harmonic transition-state theory on r2SCAN+rVV10//rev-vdW-DF2 gives CH₂CHC(ads) → CHCHC(ads) + H(ads) on the Ru(101̄1) surface (remark: the same calculation in rev-vdW-DF2 missed its lab check on barriers) a log10 k_fwd (s⁻¹) at 200 °C of 10.6, a log10 k_fwd (s⁻¹) at 300 °C of 11.1, a log10 k_fwd (s⁻¹) at 400 °C of 11.4 and a log10 k_b (s⁻¹ per site, unit coverages) at 300 °C of 6.1.

harmonic transition-state theory on r2SCAN+rVV10//rev-vdW-DF2 gives the reaction Al(N(CH3)2)3* + ScCp2Cl* → Al(N(CH3)2)3Cl* + ScCp2* on Al/Sc-terminated Al3Sc(111) (remark: the same calculation in rev-vdW-DF2 missed its lab check on barriers) a lg(k_f/s⁻¹) at 200 °C, site-normalised, unit coverages of -2.9, a lg(k_f/s⁻¹) at 300 °C, site-normalised, unit coverages of -0.5, a lg(k_f/s⁻¹) at 400 °C, site-normalised, unit coverages of 1.2 and a log10 k_b (s⁻¹ per site, unit coverages) at 300 °C of 2.5.

harmonic transition-state theory on r2SCAN+rVV10//rev-vdW-DF2 predicts that the reaction Al(C2H5)3* + Ti(CH3)Cl3* → Al(C2H5)3Cl* + Ti(CH3)Cl2* on Al-terminated γ-TiAl(110) (remark: the same calculation in rev-vdW-DF2 missed its lab check on barriers; the saddle is only one stage's, and another may be higher; DFT didn't follow the whole path; the slab's lower magnetic state isn't used) has a lg(k_f/s⁻¹) at 200 °C, site-normalised, unit coverages of 4.1, a lg(k_f/s⁻¹) at 300 °C, site-normalised, unit coverages of 6.0 and a lg(k_f/s⁻¹) at 400 °C, site-normalised, unit coverages of 7.3.

harmonic transition-state theory on rev-vdW-DF2 predicts that *RuCl(CO) decomposition to *RuCl + *CO over the Al-terminated (100) facet of RuAl already covered by 5.6 C adatoms per nm² (periodic surface cell of 1.07 square nanometres) (remark: this method missed its lab check on clean surfaces' barriers; the surface itself rearranges; the layer rearranges into a higher form than its reference, and a lower one may exist; the barrier may be too high, as the path starts above the reactants' lowest state; the barrier may be too low, as DFT didn't follow the whole path) has a log10 k_fwd (s⁻¹) at 200 °C of -3.1, a log10 k_fwd (s⁻¹) at 300 °C of -0.3, a log10 k_fwd (s⁻¹) at 400 °C of 1.6 and a log10 k_b (s⁻¹ per site, unit coverages) at 300 °C of 1.8.

harmonic transition-state theory on rev-vdW-DF2 gives the reaction W((CH3)3CN)2* → W((CH3)3CN)* + (CH3)3CN* on Si-terminated tetragonal WSi2(112) (remark: this method missed its lab check on barriers; a much lower path may exist) a log10 k_fwd (s⁻¹) at 200 °C of -4.5, a log10 k_fwd (s⁻¹) at 300 °C of -1.3, a log10 k_fwd (s⁻¹) at 400 °C of 0.9 and a log10 k_b (s⁻¹ per site, unit coverages) at 300 °C of -2.0.

harmonic transition-state theory on RPBE//rev-vdW-DF2 gives the reaction Mo(NH)(CO)3* → MoN(CO)3* + H* on Mo/N-terminated β-Mo2N(001) a log10 k_fwd (s⁻¹) at 200 °C of -1.3, a log10 k_fwd (s⁻¹) at 300 °C of 1.3, a log10 k_fwd (s⁻¹) at 400 °C of 3.1 and a log10 k_b (s⁻¹ per site, unit coverages) at 300 °C of 2.9.

harmonic transition-state theory on RPBE//rev-vdW-DF2 gives the surface reaction Ir(CH₃C(O)CC(CH₃)O)_ads → Ir_ads + CH₃C(O)CC(CH₃)O_ads on Ir(211) (remark: no saddle, and the path may rise further) a log10 k_fwd (s⁻¹) at 200 °C of 11.5, a log10 k_fwd (s⁻¹) at 300 °C of 11.7, a log10 k_fwd (s⁻¹) at 400 °C of 11.8 and a log10 k_b (s⁻¹ per site, unit coverages) at 300 °C of 6.0.

harmonic transition-state theory on optB88-vdW//rev-vdW-DF2 predicts that isomerization of the cyclic adsorbate cyclo[C(CH₃)(O)CHCHCHCH]* to ring-opened CH₃C(O)CHCHCHCH* on Rh(211) (remark: the same calculation in rev-vdW-DF2 missed its lab check on barriers) has a log10 k_fwd (s⁻¹) at 200 °C of 4.7, a log10 k_fwd (s⁻¹) at 300 °C of 6.2, a log10 k_fwd (s⁻¹) at 400 °C of 7.3 and a log10 of the reverse rate constant in s⁻¹ at 300 °C of 2.1.

harmonic transition-state theory on RPBE//rev-vdW-DF2 gives CHCHCH* dissociation into C₂H₂* and CH* on Mo(110) a log10 k_fwd (s⁻¹) at 200 °C of 11.4, a log10 k_fwd (s⁻¹) at 300 °C of 11.6, a log10 k_fwd (s⁻¹) at 400 °C of 11.9 and a log10 k_b (s⁻¹ per site, unit coverages) at 300 °C of 0.6.

harmonic transition-state theory on optB88-vdW//rev-vdW-DF2 gives Ta(NH₂)I₃* → Ta(NH)I₃* + H* on the N-terminated ε-TaN(101̄1) surface (remark: the same calculation in rev-vdW-DF2 missed its lab check on barriers; the barrier may be far too high, as the path may not begin at the reactant's lowest pose; no saddle was found on the path; a reactant or product has no intact minimum; further bonds break past the saddle) a log10 k_fwd (s⁻¹) at 200 °C of 6.1, a log10 k_fwd (s⁻¹) at 300 °C of 7.4 and a log10 k_fwd (s⁻¹) at 400 °C of 8.3.

harmonic transition-state theory on RPBE//rev-vdW-DF2 gives I atom transfer from adsorbed SiI₄ to the Si-terminated (112) surface of tetragonal MoSi₂, leaving SiI₃* (remark: an adsorbate has partly split; the saddle is mainly another motion than the bond's breaking) a log10 k_fwd (s⁻¹) at 200 °C of 5.1, a log10 k_fwd (s⁻¹) at 300 °C of 6.3 and a log10 k_fwd (s⁻¹) at 400 °C of 7.2.

harmonic transition-state theory on optB88-vdW//rev-vdW-DF2 gives the reaction CH3C(N)CHO* → CH3C(N)CO* + H* on Cu(111) (remark: the same calculation in rev-vdW-DF2 missed its lab check on barriers) a log10 k_fwd (s⁻¹) at 200 °C of 3.0, a log10 k_fwd (s⁻¹) at 300 °C of 4.8, a log10 k_fwd (s⁻¹) at 400 °C of 6.1 and a log10 k_b (s⁻¹ per site, unit coverages) at 300 °C of 9.6.

harmonic transition-state theory on rev-vdW-DF2 gives the reaction SiF2I* → SiFI* + F* on Si-terminated TaSi2(10-12) (remark: this method missed its lab check on barriers) a log10 k_fwd (s⁻¹) at 200 °C of 6.7, a log10 k_fwd (s⁻¹) at 300 °C of 7.7, a log10 k_fwd (s⁻¹) at 400 °C of 8.4 and a log10 k_b (s⁻¹ per site, unit coverages) at 300 °C of 11.6.

harmonic transition-state theory on RPBE//rev-vdW-DF2 predicts that the bond-breaking step that turns adsorbed CH₃CH(CH₃)NCCHN into adsorbed CH₃C(CH₃)NCCHN plus hydrogen adatom on Co/Si-terminated CoSi(100) has a log10 k_fwd (s⁻¹) at 200 °C of 1.2, a log10 k_fwd (s⁻¹) at 300 °C of 3.2, a log10 k_fwd (s⁻¹) at 400 °C of 4.6 and a log10 k_b (s⁻¹ per site, unit coverages) at 300 °C of 8.5.

harmonic transition-state theory on rev-vdW-DF2 predicts that SiH₃N(C(CH₃)(NCH(CH₃)₂))(CH(CH₃)₂)* → iPr-amd* + SiH₃* on Co(0001) (iPr-amd: N,N'-diisopropylacetamidinate) (remark: this method missed its lab check on barriers; the path may rise further; it probably has a faster way to split; only an estimate, as no saddle converged; further bonds break past the saddle) has a log10 k_fwd (s⁻¹) at 200 °C of 8.4, a log10 k_fwd (s⁻¹) at 300 °C of 8.8, a log10 k_fwd (s⁻¹) at 400 °C of 9.2, a log10 k_b (s⁻¹ per site, unit coverages) at 300 °C of -9.8 and a log₁₀ of the surface reaction probability per collision from the gas phase at 300 °C of -4.5.

harmonic transition-state theory on RPBE//rev-vdW-DF2 predicts that dissociation of adsorbed SiHBr₂ into SiBr₂* and H* on Si-terminated Mo₃Si(110) has a log10 k_fwd (s⁻¹) at 200 °C of 11.5, a log10 k_fwd (s⁻¹) at 300 °C of 11.8, a log10 k_fwd (s⁻¹) at 400 °C of 12.0 and a log10 k_b (s⁻¹ per site, unit coverages) at 300 °C of 13.0.

harmonic transition-state theory on r2SCAN+rVV10//rev-vdW-DF2 gives WO₂F₂(ads) → WOF₂(ads) + O(ads) on the W(110) surface (remark: the same calculation in rev-vdW-DF2 missed its lab check on barriers) a log10 k_fwd (s⁻¹) at 200 °C of 9.9, a log10 k_fwd (s⁻¹) at 300 °C of 10.3, a log10 k_fwd (s⁻¹) at 400 °C of 10.7, a log10 k_b (s⁻¹ per site, unit coverages) at 300 °C of 5.5 and a log₁₀ of the surface reaction probability per collision from the gas phase at 300 °C of 0.0.

harmonic transition-state theory on r2SCAN+rVV10//rev-vdW-DF2 gives dissociation of adsorbed CH₃CH(CH₃)NH into CH₃CH(CH₃)N* and H* on Si-terminated CoSi₂(111) (remark: the same calculation in rev-vdW-DF2 missed its lab check on barriers) a log10 k_fwd (s⁻¹) at 200 °C of -1.7, a log10 k_fwd (s⁻¹) at 300 °C of 1.0, a log10 k_fwd (s⁻¹) at 400 °C of 2.8 and a log10 k_b (s⁻¹ per site, unit coverages) at 300 °C of 6.2.

harmonic transition-state theory on rev-vdW-DF2 predicts that dissociation of H from adsorbed AlH₂(N(CH₃)₃), leaving AlH(N(CH₃)₃)* with H* also adsorbed, on the Al/Ni-terminated (110) facet of NiAl (remark: this method missed its lab check on barriers) has a log10 k_fwd (s⁻¹) at 200 °C of 11.9, a log10 k_fwd (s⁻¹) at 300 °C of 12.1, a log10 k_fwd (s⁻¹) at 400 °C of 12.3 and a log10 k_b (s⁻¹ per site, unit coverages) at 300 °C of 11.5.

harmonic transition-state theory on optB88-vdW//rev-vdW-DF2 gives the reaction SiHN(C(CH3)(NCH3))(CH3)* → Me-amd* + SiH* on Si-terminated NiSi2(111) (Me-amd: N,N'-dimethylacetamidinate) (remark: the same calculation in rev-vdW-DF2 missed its lab check on barriers; the barrier may be too low, as DFT didn't follow the whole path) a log10 k_fwd (s⁻¹) at 200 °C of 7.3, a log10 k_fwd (s⁻¹) at 300 °C of 8.5, a log10 k_fwd (s⁻¹) at 400 °C of 9.3 and a log10 k_b (s⁻¹ per site, unit coverages) at 300 °C of 7.9.

harmonic transition-state theory on r2SCAN+rVV10//rev-vdW-DF2 predicts that CH₂C(O)O* dissociation into CH₂* and CO₂* on Ni(111) (remark: the same calculation in rev-vdW-DF2 missed its lab check on barriers) has a log10 k_fwd (s⁻¹) at 200 °C of 5.8, a log10 k_fwd (s⁻¹) at 300 °C of 7.1, a log10 k_fwd (s⁻¹) at 400 °C of 8.1 and a log10 k_b (s⁻¹ per site, unit coverages) at 300 °C of 8.6.

harmonic transition-state theory on r2SCAN+rVV10//rev-vdW-DF2 predicts that the reaction Rh(CH2CHCH2)2(CH2CHCH)* → Rh(CH2CHCH2)2* + CH2CHCH* on Si-terminated MnP-type RhSi(011) (axes b < a < c) (remark: the same calculation in rev-vdW-DF2 missed its lab check on barriers; the saddle has no imaginary mode on a rigid slab; the barrier may be too low, as DFT didn't follow the whole path) has a log10 k_fwd (s⁻¹) at 200 °C of 5.6, a log10 k_fwd (s⁻¹) at 300 °C of 7.0, a log10 k_fwd (s⁻¹) at 400 °C of 8.0 and a log10 k_b (s⁻¹ per site, unit coverages) at 300 °C of -0.3.

harmonic transition-state theory on rev-vdW-DF2 predicts that Ir(CH₃CH(CH₂)CH₃)(CO)₃(ad) + H(ad) → Ir(CO)₃(ad) + CH₃CH(CH₃)CH₃(ad) (IrAl(110) slab, Al/Ir termination) (remark: this method missed its lab check on barriers) has a lg(k_f/s⁻¹) at 200 °C, site-normalised, unit coverages of 0.9, a lg(k_f/s⁻¹) at 300 °C, site-normalised, unit coverages of 3.0, a lg(k_f/s⁻¹) at 400 °C, site-normalised, unit coverages of 4.5 and a log10 k_b (s⁻¹ per site, unit coverages) at 300 °C of 1.0.

harmonic transition-state theory on RPBE//rev-vdW-DF2 gives the reaction CH3NH2* → CH3NH* + H* on Si-terminated ZrSi2(021) (axes c < a < b) a log10 k_fwd (s⁻¹) at 200 °C of 5.0, a log10 k_fwd (s⁻¹) at 300 °C of 6.4, a log10 k_fwd (s⁻¹) at 400 °C of 7.3, a log10 k_b (s⁻¹ per site, unit coverages) at 300 °C of -2.4 and a log₁₀ of the surface reaction probability per collision from the gas phase at 300 °C of -7.1.

harmonic transition-state theory on rev-vdW-DF2 predicts that the reaction SiH3CH3* → SiH2CH3* + H* on Si-terminated HfSi(210) (axes b < c < a) (remark: this method missed its lab check on barriers) has a log10 k_fwd (s⁻¹) at 200 °C of 11.6, a log10 k_fwd (s⁻¹) at 300 °C of 11.9, a log10 k_fwd (s⁻¹) at 400 °C of 12.1, a log10 k_b (s⁻¹ per site, unit coverages) at 300 °C of 10.7 and a log₁₀ of the surface reaction probability per collision from the gas phase at 300 °C of 0.0.

harmonic transition-state theory on r2SCAN+rVV10//rev-vdW-DF2 gives the cleavage of cyclo[CH(SiCl₂)CHCHCHCH]* to give C5H5* and SiCl₂* over Si-terminated PtSi(011) (unit cell with b < a < c) (remark: the same calculation in rev-vdW-DF2 missed its lab check on barriers) a log10 k_fwd (s⁻¹) at 200 °C of -2.8, a log10 k_fwd (s⁻¹) at 300 °C of 0.1, a log10 k_fwd (s⁻¹) at 400 °C of 2.1 and a log10 k_b (s⁻¹ per site, unit coverages) at 300 °C of 5.3.

harmonic transition-state theory on rev-vdW-DF2 gives the reaction Ti(NH)F3* → Ti(NH)F2* + F* on N/Ti-terminated TiN(100) (remark: this method missed its lab check on barriers) a log10 k_fwd (s⁻¹) at 200 °C of -3.3, a log10 k_fwd (s⁻¹) at 300 °C of -0.3, a log10 k_fwd (s⁻¹) at 400 °C of 1.8 and a log10 k_b (s⁻¹ per site, unit coverages) at 300 °C of 5.6.

harmonic transition-state theory on RPBE//rev-vdW-DF2 gives the reaction CH3NH2* → CH2NH2* + H* on Si/Ti-terminated C54-TiSi2(131) (axes a < b < c) a log10 k_fwd (s⁻¹) at 200 °C of 0.6, a log10 k_fwd (s⁻¹) at 300 °C of 2.5, a log10 k_fwd (s⁻¹) at 400 °C of 3.9, a log10 k_b (s⁻¹ per site, unit coverages) at 300 °C of 8.1 and a log₁₀ of the surface reaction probability per collision from the gas phase at 300 °C of -5.2.

harmonic transition-state theory on r2SCAN+rVV10//rev-vdW-DF2 predicts that the CH₃N(CH)CH₃* → CH₃N(CH)CH₂* + H* step on the Ni-terminated δ-Ni₂Si(100) slab (axes b < a < c) (remark: the same calculation in rev-vdW-DF2 missed its lab check on barriers) has a log10 k_fwd (s⁻¹) at 200 °C of 6.7, a log10 k_fwd (s⁻¹) at 300 °C of 7.6, a log10 k_fwd (s⁻¹) at 400 °C of 8.3 and a log10 k_b (s⁻¹ per site, unit coverages) at 300 °C of 8.2.

harmonic transition-state theory on rev-vdW-DF2 gives the elementary step CH₂N* → HCN* + H* on the Ru/Si-terminated (110) surface of RuSi in the CsCl structure type (remark: this method missed its lab check on barriers) a log10 k_fwd (s⁻¹) at 200 °C of -1.0, a log10 k_fwd (s⁻¹) at 300 °C of 1.5, a log10 k_fwd (s⁻¹) at 400 °C of 3.3 and a log10 k_b (s⁻¹ per site, unit coverages) at 300 °C of 7.8.

harmonic transition-state theory on RPBE//rev-vdW-DF2 predicts that the surface reaction NH(ads) → H(ads) + N(ads) on Al/Rh-terminated RhAl(110) has a log10 k_fwd (s⁻¹) at 200 °C of -4.8, a log10 k_fwd (s⁻¹) at 300 °C of -1.6, a log10 k_fwd (s⁻¹) at 400 °C of 0.6 and a log10 k_b (s⁻¹ per site, unit coverages) at 300 °C of 4.1.

harmonic transition-state theory on RPBE//rev-vdW-DF2 gives Al(C₂H₅)₃F(a) → Al(C₂H₅)₂F(a) + C₂H₅(a) at the Al-terminated Al₃Ti(110) surface a log10 k_fwd (s⁻¹) at 200 °C of 4.8, a log10 k_fwd (s⁻¹) at 300 °C of 6.0, a log10 k_fwd (s⁻¹) at 400 °C of 6.9 and a log10 k_b (s⁻¹ per site, unit coverages) at 300 °C of 4.9.